CCSD(T)//ωB97X-D3(BJ) run on gaseous NbO2, name: niobium dioxide finished: adiabatic ionization potential = 7.79 eV